Computed values

Within B2GP-PLYP-D3(BJ)//ωB97X-D3(BJ), the gas-phase dissociative ionization e⁻ + GaMe(NCO) → GaMe + NCO⁺ + 2 e⁻ (remark: not checked against measurements) is found to have an E$_{th}$ (thermochemical, 0 K) of 14.75 eV.

Within TASK on r²SCAN geometries, F-43m SiGe containing 3.7×10²⁰ cm⁻³ of N_Ge defects (1.56% of Ge sites) (ordered alloy, periodic neutral dopants on 3m-symmetry sites, pristine r2SCAN cell, no SOC) (remark: not checked against measurements) is found to have a calculated ⟨E⟩ − E$_{v}$ of the minority-spin impurity band in the bandgap of 0.98 eV, a calculated E$_{min}$ − E$_{V}$ for the minority-spin impurity band in the band gap of 0.62 eV, a calculated highest energy of the dopant-induced gap band in the minority spin channel with respect to the VBM of 1.11 eV, a filling fraction of the minority-spin dopant-induced band in the bandgap of 0.0 %, a percentage nitrogen character of the dopant-induced in-gap band in the minority spin channel of 9 % and a contribution from the neighbours of N to the impurity band in the band gap (minority spin) of 30 %.

Within harmonic transition-state theory on optB88-vdW//rev-vdW-DF2, the surface reaction Ru(CH$_{2}$CHCHCH$_{2}$)_ads → Ru(CH$_{2}$CHCHCH)_ads + H_ads on single-crystal Ru(10-15) (remark: the same calculation in rev-vdW-DF2 missed its lab check on barriers) is found to have a log10(k$_{f}$/s⁻¹) at 200 °C of 7.1, a log10(k$_{f}$/s⁻¹) at 300 °C of 8.1, a log10(k$_{f}$/s⁻¹) at 400 °C of 8.8 and a 300 °C reverse rate constant per site at unit coverages, log10(k/s⁻¹) of 5.6.

Within ωB97M-V//ωB97X-D3(BJ), the gas-phase dissociation Ta(NtBu)Br⁻ → Ta(NtBu)⁻ + Br (remark: not checked against measurements) is found to have a dissociation energy (T = 0 K) of 5.21 eV.

the transition state in the aqueous cleavage of the Zr-O bond of Zr(OH)3-OSi(OH)3 (a cluster model of a silicate of Zr) by OH⁻ (3 further explicit waters, etchant at 1 mol/L, hydrolysis; at this point: Zr-O breaks) was studied in B3LYP-D4/C-PCM, where its Zr–O distance to the leaving group equals 3.238 Å and its unsigned wavenumber of the imaginary mode equals 74 1/cm.

Within B2GP-PLYP-D3(BJ)//ωB97X-D3(BJ), the gas-phase ion-pair formation e⁻ + GaH(NMe2)2 → GaH(NMe2)⁺ + NMe2⁻ + e⁻ (remark: not checked against measurements) is found to have an E$_{th}$ (thermochemical, 0 K) of 9.28 eV.

cyclo[C(CH$_{2}$CH$_{3}$)(SiCl$_{3}$)CHCHCHCH]* on Si-terminated IrSi(011) (lattice axes b < a < c) was studied in RPBE//rev-vdW-DF2 (remark: the same calculation in rev-vdW-DF2 missed its lab check), where its E$_{ads}$ (negative if bound) equals -0.10 eV and its reaction energy of formation from gaseous CH$_{4}$, SiH$_{4}$, HCl and H$_{2}$ equals 6.10 eV.

Within r²SCAN+rVV10, the etch step (*Ge)2(*GeH)GeH + NH3(g) → (*Ge)2GeH(NH2) + *GeH2 (NH3 breaking the Ge-Ge dimer bond) on H-Ge(100) surface (2×1, 1 H on each dimer atom) (cell area 1.28 nm²) (remark: its k-points omit Γ, so the gap may be too wide) is found to have a vacuum-aligned HOMO level of the starting slab of -4.92 eV and an energy of the lowest unoccupied state of the initial slab, referenced to vacuum of -3.54 eV.

Within rev-vdW-DF2 on r²SCAN+rVV10 geometries, the reaction Si-Si + NH3 → Si-NH2 + H-Si of one molecule with one Si-Si bond in hydrogenated amorphous Si network (H$_{12}$Si$_{108}$) in which 10% of the atoms are H (one site selected for a low TS, d(Si–Si) = 2.49 Å, neighbors: 4 Si (attacked atom), 4 Si (leaving atom), angles to the bond at the leaving atom = 82°, 111°, 132°) (remark: barely checked against measurements; a learned potential made the glass; probably about 0.2 eV too low, to judge by coupled cluster on molecules; the highest of 2 saddles) is found to have an activation energy relative to the molecule's lowest-energy state next to the bond of 0.63 eV.

Within r²SCAN with semicore states, a Ga atom (bonded to 4 O at 1.80 to 1.84 Å) in non-crystalline Ga$_{2}$O$_{3}$ (non-defective cell, melt-quench realization 1) (remark: such values missed their lab check; a learned potential made the glass; the sign means little, as η is near 1) is found to have a ⁷¹Ga quadrupole coupling constant (C_Q) of 6.8 MHz.

Within r²SCAN+rVV10, the etch step *Zr + *OH + HF(g) + NH3(g) → *Zr-F + H2O(g) + NH3(g) (HF turning OH into H2O, with NH3 as the proton's relay) on hydroxylated monoclinic ZrO2(-111), with 4.5 bridging OH per nm² (1.33 nm² cell) is found to have a zero-point contribution to E$_{coads}$ of both molecules before reaction of 0.20 eV and a change in zero-point energy from the separated reactants to the separated products of -0.01 eV.

The reaction SiH3Cl(g) → SiH2Cl* + H* (dissociative adsorption) at the two atoms of one dimer (bare Ge and bare Ge) on Si(001)-(2×1):H surface, apart from the reacting sites (2.36 nm² supercell) was studied in rev-vdW-DF2//r²SCAN+rVV10 (remark: not checked against measurements), where its adsorption energy before reaction (negative if bound) equals -0.33 eV and its energy of the product relative to the separated reactants equals -1.56 eV.